DFT results

orthorhombic actinium germanide AcGe (010) surface (space group Cmcm) | r2SCAN | work function φ 2.48 eV
monoclinic Pt-Zn-Al compound Pt₂ZnAl (100) surface (space group P2₁) | r2SCAN+rVV10 | work function φ 4.91 eV
trigonal thallium tin niobium sulfide TlSnNb₂S₄ (0001) surface (space group P3̄m1) | r2SCAN+rVV10 | work function φ 6.14 eV
trigonal Sc₆K₂Se₃S₆ (0001) surface (space group P3̄1m) | r2SCAN | work function φ 1.14 eV
monoclinic OsPdSbTe₃ (100) surface (space group P2₁) | r2SCAN | work function φ 4.77 eV
hexagonal Hf-Hg compound Hf₂Hg (0001) surface (space group P6₃/mmc) | r2SCAN | work function φ 3.77 eV
hexagonal V₂Zr₃Si₃C (112̄0) surface (space group P6₃/mcm) | r2SCAN | work function φ 4.39 eV
Zr4N5 (space group I4/m), (100) surface | r2SCAN | work function φ 2.26 eV
monoclinic platinum telluride PtTe₄ (001) surface (space group C2/m) | r2SCAN+rVV10 | work function φ 4.65 eV
SrRuSn2 (space group Cmcm), (041) surface | r2SCAN | work function φ 3.43 eV
rhombohedral Rb-Ba-Au compound Rb₂BaAu₄ (0001) surface (space group R3̄m) | r2SCAN | work function φ 2.06 eV
monoclinic actinium rhodium silicide AcRhSi₃ (001) surface (space group C2/m) | r2SCAN | work function φ 2.67 eV
trigonal Li-Mg-Pt-Ga compound LiMgPtGa (0001) surface (space group P3̄m1) | PBEsol | work function φ 2.87 eV
orthorhombic Ti-Pt-Zn compound TiPt₂Zn (102) surface (space group Pmmn) | r2SCAN | work function φ 4.75 eV
monoclinic ytterbium zirconium nitride Yb₄ZrN₄ (101) surface (space group C2/m) | r2SCAN | work function φ 2.48 eV
TiTe3 (space group P21/m), (001) surface | vdW-DF-cx | work function φ 4.82 eV
Mg2Cu (space group Fddd), (111) surface | r2SCAN | work function φ 3.59 eV
orthorhombic Ta-Nb compound TaNb (010) surface (space group Cmmm) | r2SCAN | work function φ 4.70 eV
orthorhombic hafnium titanium nitride HfTi₂N₂ (103) surface (space group Immm) | r2SCAN | work function φ 3.23 eV
orthorhombic tungsten aluminum silicide W₂Al₃Si (101) surface (space group C222₁) | r2SCAN | work function φ 4.59 eV
tetragonal Re-Ir compound ReIr₄ (231) surface (space group I4/m) | r2SCAN | work function φ 5.11 eV
monoclinic cesium hafnium tantalum nitride Cs₂Hf₄Ta₂N₉ (001) surface (space group C2/m) | r2SCAN+rVV10 | work function φ 2.22 eV
TaGa (space group Cmcm), (010) surface | r2SCAN | work function φ 4.77 eV
orthorhombic zirconium silicide ZrSi (010) surface (space group Pnma) | r2SCAN | work function φ 3.51 eV